## Ti3Ge (Pm-3n)
PET-OMat-S (machine-learned potential) results
longitudinal wave velocity of the polycrystalline aggregate: 5.637 km s⁻¹
isotropic aggregate V_S: 2.891 km s⁻¹
Θ_D (elastic): 382.1 K

## Ba2SrO3 (Immm), Immm-type ordering
HSE06 results
theoretical bandgap energy: 3.56 eV

## HfNi2Si2 (I4/mmm), ε_[110] = -1%, uniaxial
HSE06 results
theoretical bandgap energy: 0.00 eV

## V3Cr4 (R-3), under 7.5 GPa
r2SCAN results
volumetric strain: -2.826 %

## Cs2MnFeC6N6 (Fm-3m)
LDA results
theoretical bandgap energy: 1.93 eV

## ZnTiF6 (Fm-3m)
PBEsol results
volume per atom: 14.6 Å3/atom

## Hf2Te3SeCl4 (Cm)
evGW0@r2SCAN results
theoretical smallest valence-to-conduction band gap at the same k-point: 1.781 eV

## IrAg2CuAl4 (P3m1)
PET-OMat-S (machine-learned potential) results
remark: without LO-TO splitting
highest phonon wavenumber at q = 0 (without LO–TO splitting): 363 cm-1